formula; symmetry; system; theory; remark; result
zinc blende GaAs; F-43m; Cr at the Ga position, charge state 0, 3 unpaired spins, defect concentration 1e20 cm⁻³; HSE06 (partly with r²SCAN force constants) + T-matrix and Boltzmann transport; "the same calculation in r2SCAN missed its lab check; leaves out scattering by the defect's spin or reorientation; rough, as its electronic state depends on the k-points; rough, as an atom is too loosely held to be harmonic"; "average phonon-defect scattering rate at 0.5 THz due to force-constant changes only 130 ns⁻¹; average phonon-defect scattering rate at 1 THz due to force-constant changes only 69 ns⁻¹; average phonon-defect scattering rate at 1.5 THz due to force-constant changes only 40 ns⁻¹; average phonon-defect scattering rate at 2 THz due to force-constant changes only 48 ns⁻¹; average phonon-defect scattering rate at 3 THz due to force-constant changes only 44 ns⁻¹; average phonon-defect scattering rate at 4 THz due to force-constant changes only 7.9 ns⁻¹"
AlSb; F-43m; Mo on Al's site, charge +1, 2 unpaired electrons, no free-carrier scattering, 1e20 defects/cm³; PBEsol (partly with r²SCAN force constants) + T-matrix and Boltzmann transport; "the same calculation in r2SCAN missed its lab check on dopants that give free carriers; the defect's scattering is probably a little low; leaves out scattering by the defect's spin or reorientation"; "average phonon-defect scattering rate at 0.5 THz due to force-constant changes only 0.089 ns⁻¹; average phonon-defect scattering rate at 1 THz due to force-constant changes only 2.0 ns⁻¹; average phonon-defect scattering rate at 1.5 THz due to force-constant changes only 25 ns⁻¹; average phonon-defect scattering rate at 2 THz due to force-constant changes only 47 ns⁻¹; average phonon-defect scattering rate at 3 THz due to force-constant changes only 16 ns⁻¹"
wurtzite AlN; -; Mg at an interstitial site, charge state 0, 1×10²⁰ defects per cm³; r²SCAN + T-matrix and Boltzmann transport; this method missed its lab check; "average phonon-defect scattering rate at 2 THz due to force-constant changes only 0.93 ns⁻¹; average phonon-defect scattering rate at 3 THz due to force-constant changes only 6.7 ns⁻¹; average phonon-defect scattering rate at 4 THz due to force-constant changes only 61 ns⁻¹; average phonon-defect scattering rate at 6 THz due to force-constant changes only 200 ns⁻¹; average phonon-defect scattering rate at 8 THz due to force-constant changes only 200 ns⁻¹; average phonon-defect scattering rate at 12 THz due to force-constant changes only 230 ns⁻¹"
monoclinic Ga2O3; -; N at an interstitial site, charge-neutral paramagnetic centers with 1 unpaired electron, N_def = 1×10^20 cm^-3; PBEsol (partly with r²SCAN force constants) + T-matrix and Boltzmann transport; "the same calculation in r2SCAN missed its lab check; leaves out scattering by the defect's spin or reorientation; the longest shear waves are probably too slow"; average phonon-defect scattering rate at 1 THz due to force-constant changes only 0.28 ns⁻¹
4H-SiC; P63mc; Cl at the C position, 4H phase, 1×10²⁰ cm⁻³ defects on C h sites, charge state -1, without free-carrier scattering; HSE06 (partly with r²SCAN force constants) + T-matrix and Boltzmann transport; "the same calculation in r2SCAN missed its lab check on dopants that give free carriers; the defect's scattering is probably a little low; from a small supercell, whose images affect the defect strongly"; "average phonon-defect scattering rate at 2 THz due to force-constant changes only 0.14 ns⁻¹; average phonon-defect scattering rate at 3 THz due to force-constant changes only 0.90 ns⁻¹; average phonon-defect scattering rate at 4 THz due to force-constant changes only 3.8 ns⁻¹; average phonon-defect scattering rate at 6 THz due to force-constant changes only 37 ns⁻¹; average phonon-defect scattering rate at 8 THz due to force-constant changes only 160 ns⁻¹; average phonon-defect scattering rate at 12 THz due to force-constant changes only 140 ns⁻¹"